the reaction Ru(CH2CHCH2)2(cod)* → Ru(CH2CHCH2)(CH2CCH2)(cod)* + H* on Ru(0001) precovered with 10.1 H per nm² (1.59 nm² cell, cod: 1,5-cyclooctadiene) was studied in harmonic transition-state theory on optB88-vdW//rev-vdW-DF2 (remark: the same calculation in rev-vdW-DF2 missed its lab check on clean surfaces' barriers; the search may have missed a lower arrangement of the layer; may be too fast, as any rise to the separated fragments isn't counted), where its log10(k_f/s⁻¹) at 200 °C equals 4.3, its log10(k_f/s⁻¹) at 300 °C equals 5.8 and its log10(k_f/s⁻¹) at 400 °C equals 6.8.
Within r2SCAN on HSE06 geometries, a Sr(Hf)-W(Hf) pair in monoclinic hafnium oxide (charge -2, spin 1, about C1 symmetry, nucleus: Sr with 7 O at 2.27 to 2.47 Å, part of the defect, 3.34 Å from the atom with the most spin) is found to have an electric quadrupole coupling constant of strontium-87 of 51.5 MHz and a net spin within the atom's Voronoi cell of 0.001 electrons.
Within r2SCAN+rVV10, the Co_n cluster (n = 3) on silylated α-cristobalite SiO2(101) (OSiMe3 coverage 2.4 nm⁻², OH coverage 2.4 nm⁻²) (unreacted with the surface) (remark: this method missed its lab check; may include a change of the surface itself; an atom lies within the surface; rests on an intact structure that is metastable against reacting with the surface; the flat form isn't level) is found to have an E(heaped or upright) − E(flat-lying) of 0.01 eV.
The etch step (*N)SiF3 + HF(g) → *NH + SiF4(g) (HF breaking the last Si-N back bond, with a neighbouring group of the surface as the proton's relay; once the site has reacted with 2 HF) on a-Si3N4 with 4.3 NH2/nm² and 4.3 NH/nm² (at the Si that starts bonded to F at 1.58, F at 1.58, F at 1.58 and N at 1.67 Å, whose 1.67 Å bond breaks, 1.16 nm² cell) was studied in r2SCAN+rVV10 (remark: one patch of a glass that a learned potential made; one site of one small amorphous model; the surface is metastable, as it has a lower form), where its zero-point correction to the activation barrier (from an intermediate) equals -0.17 eV, its transition-state ZPVE relative to that of the separated reactants equals -0.03 eV and its ΔZPE for reactant adsorption equals 0.07 eV.
An O atom (neighbours In at 2.08 Å (which has 4 O), In at 2.09 Å (5 O), In at 2.13 Å (3 O); 2.43 Å from the defect) at an O vacancy (charge 0; the missing O was bonded to 2 In and 1 Ga; nearest metals In at 1.5 Å, Ga at 1.7 Å, Zn at 2.5 Å, In at 2.7 Å and Ga at 3.0 Å) in low-density amorphous structure of InGaZnO4 at 4.75 grams per cubic centimetre was studied in r²SCAN (remark: not checked against measurements; a learned potential made the glass; includes a lasting rearrangement of the glass; with the core hole its sign may differ), where its initial-state O 1s core-level binding energy shift relative to the O average in the defect-free film equals 0.21 eV and its change in the atom's initial-state O 1s binding energy on introducing the defect equals 0.42 eV.
Within PBEsol, randomly distributed substitutional In on Rh sites in rhodium [Fm-3m] (12.0 per 100 lattice sites) is found to have a typical nearest-neighbor distance d(In–In) of 2.90 Å, a typical shortest In–Rh distance for each In atom of 2.69 Å and a typical nearest-neighbor distance d(Rh–Rh) of 2.63 Å.
Within r²SCAN, a N(O)-S(O) pair in beta-gallium oxide (charge +3, at a 3-fold site of O, C1 symmetry) is found to have a bond length r(N–S) at the defect centre (80-site cell, one-point Brillouin-zone sampling) of 1.624 Å and a total spin magnetic moment of 0 μB.
The band of the O-H stretch of weakly hydrogen-bonded OH bonded to Al (one mode per cell) at the reacting site after the step O-H* + HfCl4 → O-HfCl3* + HCl on surface-hydroxylated α-Al2O3(1-102) with both non-bridging (4.1 nm⁻²) and bridging (4.1 nm⁻²) OH (1.2 nm² cell) was studied in r2SCAN+rVV10 (remark: the product may have lower forms), where its mean length of the bonds involved in the stretch equals 0.959 Å, its interatomic force constant along the bond axis, from the Cartesian Hessian equals 50.3 eV/Å² and its H···Cl hydrogen-bond length equals 2.49 Å.
A Pt(Si)-Sb(Si) pair in c-silicon (charge 0, spin 1/2, about Cs symmetry, nucleus: Si with 1 Pt at 2.30 Å and 3 Si at 2.32 to 2.41 Å, 2.3 Å from the atom with the most spin, mean of 2 alike) was studied in HSE06, where its net spin within the atom's Voronoi cell equals 0.056 electrons, its local s-channel spin population (PAW-sphere projection) equals 0.002 electrons, its l = 1 component of the spin population in the atom's PAW sphere equals 0.011 electrons and its N_d↑ − N_d↓ in the atom's PAW sphere equals 0.005 electrons.
Within r2SCAN on HSE06 geometries, a Ti(Zr)-V(O) pair in monoclinic zirconia (charge -1, spin 1/2, on the O site with 3 Zr at a mean 2.09 Å, about C1 symmetry, nucleus: Zr with 6 O at 2.04 to 2.29 Å, 3.85 Å from the atom with the most spin) (remark: not checked against measurements; the sign means little, as η is near 1) is found to have a ⁹¹Zr quadrupole coupling constant C_Q of 40.7 MHz.
Within harmonic transition-state theory on RPBE//rev-vdW-DF2, *(CH3)3CNH2 → *CH3C(CH2)(CH3)NH2 + *H on Mo(110) predosed with chlorine to 8.0 atoms nm⁻² (1.12 nm² cell) (remark: the barrier may be too high, as the path starts above the reactants' lowest state; may be too fast, as any rise to the separated fragments isn't counted) is found to have a log10 of the unblocked reaction probability per gas-surface encounter at 300 °C (no blocking by the layer) of -31.4.
Within r²SCAN, cleavage on the (101) plane of TiAl [P4/mmm] (L10 structure) (remark: this method missed its lab check; r2SCAN probably overstates the clean faces' magnetism; leaves out plastic flow and lattice trapping) is found to have a mode I critical stress intensity factor from the Griffith criterion, minimized over crack-front directions of 0.91 MPa m^0.5 and a Griffith fracture toughness K_Ic (max. over crack front orientations) of 0.98 MPa m^0.5.